| Crystal | Symmetry | System | Method | Remark | Result |
|---|---|---|---|---|---|
| Hf2Te | C2/m | - | MS-PBEl | - | density of states within about 0.4 eV of the Fermi level 0.720 states/eV per atom |
| Sn2C9Si5 | R3m | - | GGA-PBEsol | doubtful | density of states within about 0.4 eV of the Fermi level 0.174 states/eV per atom |
| Y6Co4AgAu | I4/mmm | - | HSEsol | - | density of states within about 0.4 eV of the Fermi level 0.468 states/eV per atom; spin polarisation near the Fermi level 22.30 %; largest spin moment on one atom 1.653 μB |
| Rb2LiNiF6 | Fm-3m | spin-unpolarized | AM05 | - | density of states within about 0.4 eV of the Fermi level 0.514 states/eV per atom |
| CoNi8CuSn2 | P3m1 | - | GGA-PBEsol | - | density of states within about 0.4 eV of the Fermi level 1.103 states/eV per atom; spin polarisation near the Fermi level -34.75 %; largest spin moment on one atom 1.914 μB |
| Pb5Ge4Si7 | Pm | under +3.6% shear between [010] and [001] | GGA-PBEsol | - | density of states within about 0.4 eV of the Fermi level 0.236 states/eV per atom; energy relative to the unstrained cell 1.590 meV/atom; shear stress 0.539 GPa |
| ordered Ba2.5Sr0.5LaIn4 | I4/mmm | -1% (100) biaxial strain | vdW-DF | - | density of states within about 0.4 eV of the Fermi level 0.723 states/eV per atom |
| In5BP2As4 | P4mm | - | TM | doubtful | density of states within about 0.4 eV of the Fermi level 0.391 states/eV per atom |
| SrMn2N3 | Cmcm | -1.5% (010) biaxial strain | r²SCAN | - | density of states within about 0.4 eV of the Fermi level 0.589 states/eV per atom; energy relative to the unstrained cell 3.288 meV/atom; mean in-plane stress, positive in tension -0.850 GPa |
| Ba2RuFeO6 | P4/mmm | P4/mmm order with 33% unlike pairs | r²SCAN | - | density of states within about 0.4 eV of the Fermi level 0.188 states/eV per atom; spin polarisation near the Fermi level 5.98 %; largest spin moment on one atom 3.855 μB; energy relative to the Fm-3m order 39.04 meV/atom |
| Nb7Ni | R-3m | uniaxial strain ε = -1% along [11-20] | HSE | - | density of states within about 0.4 eV of the Fermi level 0.742 states/eV per atom; energy relative to the unstrained cell 0.860 meV/atom; uniaxial stress, positive in tension -1.458 GPa |
| NbSn2PtTe7Se | Pm | uniaxial strain ∥ [001]: -2.25%, transverse dimensions constant | HSE | - | density of states within about 0.4 eV of the Fermi level 0.336 states/eV per atom |
| TaNb3Fe8 | R3m | spins ferromagnetic | DFT-LDA | - | density of states within about 0.4 eV of the Fermi level 1.410 states/eV per atom; spin polarisation near the Fermi level -8.14 %; largest spin moment on one atom 1.459 μB |
| Ge3Sc2Se3Te3 | R3m | - | HSE | - | density of states within about 0.4 eV of the Fermi level 0.131 states/eV per atom |
| Au8In2SnPbSb4 | Cmmm | - | r2SCAN+SOC | - | density of states within about 0.4 eV of the Fermi level 0.412 states/eV per atom |
| Hf3O5 | C2/c | fixed Ti3O5 cell | r2SCAN-L | doubtful: the average over energy may be far from the value at the Fermi level itself, and can even change the other way | density of states within about 0.4 eV of the Fermi level 0.263 states/eV per atom |
| MgVN2 | R-3m | alternating spin-up and spin-down (0001) planes | r²SCAN | - | density of states within about 0.4 eV of the Fermi level 0.259 states/eV per atom; largest spin moment on one atom 0.898 μB; energy relative to the ferromagnetic start -8.19 meV per V atom |
| FeAl5 | P-62m | alternating spin-up and spin-down (10-11) planes | r²SCAN | - | density of states within about 0.4 eV of the Fermi level 0.363 states/eV per atom; largest spin moment on one atom 1.968 μB; energy relative to the ferromagnetic start -54.85 meV per Fe atom |
| ordered Cr2FeAl0.5Ga0.5 | Pmmn | -2% (010) biaxial strain | r²SCAN | - | density of states within about 0.4 eV of the Fermi level 0.701 states/eV per atom; mean in-plane stress, positive in tension -10.84 GPa |
| Ti2NbCo6Ni3 | R3m | - | GGA-PBEsol | - | density of states within about 0.4 eV of the Fermi level 1.124 states/eV per atom; shear modulus (Hill average) 117.1 GPa; Young's modulus (Hill average) 301.7 GPa; elastic constant C11 399.7 GPa; elastic constant C12 163.3 GPa; elastic constant C13 142.7 GPa |
| Ti10ON | P-1 | uniaxial strain ∥ [001]: +2%, transverse dimensions constant | GGA-PBEsol | - | density of states within about 0.4 eV of the Fermi level 0.905 states/eV per atom; energy relative to the unstrained cell 4.583 meV/atom; uniaxial stress, positive in tension 4.857 GPa |
| La5Cd2Sn | I4/mcm | -3.6% biaxial strain parallel to (001), zero out-of-plane strain | r²SCAN | - | density of states within about 0.4 eV of the Fermi level 1.145 states/eV per atom; energy relative to the unstrained cell 27.13 meV/atom; mean in-plane stress, positive in tension -4.000 GPa |
| SrCu2O3 | Pmmn | uniaxial strain ε = -3% along [001] | GGA-PBEsol | - | density of states within about 0.4 eV of the Fermi level 0.306 states/eV per atom; energy relative to the unstrained cell 4.110 meV/atom; uniaxial stress, positive in tension -3.106 GPa |
| ordered Hf0.25Zr0.25Ti0.5NbGe | Amm2 | - | GGA-PBEsol | - | density of states within about 0.4 eV of the Fermi level 0.550 states/eV per atom |
| ordered Mo0.25W0.75Rh2 | P-1 | - | r²SCAN | - | density of states within about 0.4 eV of the Fermi level 0.712 states/eV per atom; energy relative to the Cm order 0.070 meV/atom |
| YbFe2Ge2 | I4/mmm | spin-unpolarized | r²SCAN | doubtful | density of states within about 0.4 eV of the Fermi level 2.975 states/eV per atom; energy relative to the ferromagnetic start 519.4 meV per Fe atom |
| SrCa3Pt2Pd | R-3m | R-3m order with 50% unlike pairs | HISS | - | density of states within about 0.4 eV of the Fermi level 0.267 states/eV per atom |
| Pb3Nb2TiO9 | P-3m1 | - | HSE | - | density of states within about 0.4 eV of the Fermi level 0.262 states/eV per atom |
| Mg4La2AuAg | Amm2 | +3.6% biaxial strain in the (010) plane, other dimensions held | GGA-PBEsol | - | density of states within about 0.4 eV of the Fermi level 0.706 states/eV per atom; energy relative to the unstrained cell 19.75 meV/atom; mean in-plane stress, positive in tension 3.377 GPa |
| Au7AgCuSn3 | Imm2 | uniaxial strain ∥ [010]: +2.4%, transverse dimensions constant | HSE | - | density of states within about 0.4 eV of the Fermi level 0.270 states/eV per atom |
| Fe2PdNi9 | P4/mmm | - | GGA-PBEsol | - | density of states within about 0.4 eV of the Fermi level 1.035 states/eV per atom; spin polarisation near the Fermi level -53.95 %; largest spin moment on one atom 2.788 μB; magnetocrystalline anisotropy (positive for an easy axis) -0.029 meV/atom; magnetocrystalline anisotropy per volume (positive for an easy axis) -0.425 MJ/m³; orbital moment of the most magnetic element 0.051 μB |
| Mg2Mo4NiRh5 | I4/mmm | -1% biaxial strain in the (001) plane | GGA-PBEsol | - | density of states within about 0.4 eV of the Fermi level 0.661 states/eV per atom; mean in-plane stress, positive in tension -3.844 GPa |